compound, space group, system, functional, remark, result
TaSi3C4, "Amm2, No. 38", -, MN15-L, -, N(E) within ~0.2 eV of EF 0.258 states/eV per atom
SrAuAl2Ge, "I4mm, No. 107", 1 GPa, PBEsol, -, N(E) within ~0.2 eV of EF 0.248 states/eV per atom
Pd4In, "Imma, No. 74", -, HSE06, -, N(E) within ~0.2 eV of EF 0.427 states/eV per atom
CrNi6Sn, "P4/mmm, No. 123", "uniaxial [001] strain of +2%, laterally clamped", r2SCAN, -, "N(E) within ~0.2 eV of EF 1.014 states/eV per atom; spin polarization near the Fermi level 52.54 %; highest spin magnetic moment among all atomic sites 2.689 μ_B; elastic strain energy 3.237 meV atom⁻¹; σ (uniaxial, tension positive) 5.527 GPa"
LaCo2B2, I4/mmm, -, LDA, -, N(E) within ~0.2 eV of EF 0.447 states/eV per atom
Ni3Cu5, "P4mm, No. 99", uniaxial [110] strain of +2%, r2SCAN, -, "N(E) within ~0.2 eV of EF 0.856 states/eV per atom; elastic strain energy 2.339 meV atom⁻¹; σ (uniaxial, tension positive) 3.192 GPa"
Cu4Zn5, "I4/mmm, No. 139", +1% equibiaxial strain in (001), vdW-DF-C09, -, N(E) within ~0.2 eV of EF 0.218 states/eV per atom
LuNi4Ga2Al, R-3m, -, PBEsol, -, N(E) within ~0.2 eV of EF 0.495 states/eV per atom
InCrFBrCl, Pmm2, spins alternating (001) planes, SOGGA, -, N(E) within ~0.2 eV of EF 0.313 states/eV per atom; highest spin magnetic moment among all atomic sites 3.626 μ_B
Ba5In, "P4/mmm, No. 123", uniaxial [100] strain of +2%, r2SCAN, -, "N(E) within ~0.2 eV of EF 1.446 states/eV per atom; elastic strain energy 1.162 meV atom⁻¹; σ (uniaxial, tension positive) 0.380 GPa"
LiScTaCoCu2Al3, "Pm, No. 6", -, r2SCAN, -, "N(E) within ~0.2 eV of EF 0.646 states/eV per atom; shear modulus (VRH average) 47.50 GPa; Young's modulus (Voigt–Reuss–Hill average) 124.3 GPa; νH 0.308; speed of sound (longitudinal, polycrystalline) 5.285 km/s; transverse sound velocity vt of the polycrystalline aggregate 2.782 km/s"
HfNi2Al5, "I4/mmm, No. 139", "-4.5% biaxial strain parallel to (001), zero out-of-plane strain", HSE12s, -, N(E) within ~0.2 eV of EF 0.193 states/eV per atom
NbMo3CN3, "P3m1, No. 156", "+2.4% biaxial strain parallel to (0001), zero out-of-plane strain", r2SCAN, -, N(E) within ~0.2 eV of EF 0.342 states/eV per atom; average in-plane stress (σxx + σyy)/2 (tensile > 0) 16.69 GPa
Ir7Sn, "Fm-3m, No. 225", -, SG4, doubtful, N(E) within ~0.2 eV of EF 0.722 states/eV per atom
NiCo2Ir2ZnGa2, "P4mm, No. 99", -, PBEsol, -, N(E) within ~0.2 eV of EF 0.572 states/eV per atom; spin polarization near the Fermi level -33.25 %; highest spin magnetic moment among all atomic sites 0.872 μ_B
HfZrVSe6, "P3m1, No. 156", -, PBEsol, -, N(E) within ~0.2 eV of EF 0.553 states/eV per atom; spin polarization near the Fermi level 44.24 %; highest spin magnetic moment among all atomic sites 1.700 μ_B
CrPd2Ag, "P4/mmm, No. 123", 4 GPa, r2SCAN, -, N(E) within ~0.2 eV of EF 0.635 states/eV per atom; average Fermi velocity 4.239 10⁵ m/s; spin polarization near the Fermi level 61.13 %; highest spin magnetic moment among all atomic sites 3.640 μ_B; local orbital moment on the most magnetic species 0.013 μ_B
ordered Zr0.5Ti0.5PdSi2, "Pm, No. 6", +1.5% equibiaxial strain in (001), r2SCAN, -, N(E) within ~0.2 eV of EF 0.372 states/eV per atom; elastic strain energy 3.768 meV atom⁻¹; average in-plane stress (σxx + σyy)/2 (tensile > 0) 2.578 GPa
MgScAl6, P4/mmm, +0.5% biaxial strain in the (001) plane, HSE06, -, N(E) within ~0.2 eV of EF 0.302 states/eV per atom
ordered Hf0.5Zr0.5NbN2, "P3m1, No. 156", -, rev-vdW-DF2, -, N(E) within ~0.2 eV of EF 0.346 states/eV per atom
Hf4Zr2FeAs2, "Amm2, No. 38", -, MS0, -, N(E) within ~0.2 eV of EF 0.836 states/eV per atom
Sc5SeP4, "R-3m, No. 166", -, PBEsol, -, N(E) within ~0.2 eV of EF 0.214 states/eV per atom
Ta2Co2SiGe, Pm, -, AM05, -, N(E) within ~0.2 eV of EF 0.728 states/eV per atom
NbS2, -, "sheet, -1% uniaxial strain in its plane, at right angles to a shortest lattice vector", MS2, -, N(E) within ~0.2 eV of EF 0.617 states/eV per atom
CsCl-type RhIn, -, "uniaxial [111] strain of +1.5%, laterally clamped", PBEsol+SOC, -, N(E) within ~0.2 eV of EF 0.636 states/eV per atom; average Fermi velocity 3.720 10⁵ m/s
VC, P63/mmc, started as wurtzite, vdW-DF, -, N(E) within ~0.2 eV of EF 0.717 states/eV per atom; average Fermi velocity 3.427 10⁵ m/s
PtCu, "Pm-3m, No. 221", -, vdW-DF2, -, N(E) within ~0.2 eV of EF 1.305 states/eV per atom; average Fermi velocity 2.778 10⁵ m/s
TiRhCoCu, "Pmmm, No. 47", -, MS2, -, N(E) within ~0.2 eV of EF 0.358 states/eV per atom; average Fermi velocity 4.142 10⁵ m/s; spin polarization near the Fermi level -64.01 %; highest spin magnetic moment among all atomic sites 1.156 μ_B
SrNiCuAu, "Pm, No. 6", -, HLE17, -, N(E) within ~0.2 eV of EF 0.417 states/eV per atom
La2TiZnSb2O2, P-4m2, -, PBEsol, -, N(E) within ~0.2 eV of EF 0.610 states/eV per atom; shear modulus (VRH average) 37.55 GPa; Young's modulus (Voigt–Reuss–Hill average) 96.47 GPa; C11 142.2 GPa; C12 51.88 GPa; C13 54.07 GPa
Sc2CoIn, "P4/mmm, No. 123", -, HSE06, -, N(E) within ~0.2 eV of EF 0.328 states/eV per atom; spin polarization near the Fermi level -12.42 %; highest spin magnetic moment among all atomic sites 1.697 μ_B
ZrMnIr, Imma, -, r2SCAN, -, N(E) within ~0.2 eV of EF 0.822 states/eV per atom; highest spin magnetic moment among all atomic sites 3.027 μ_B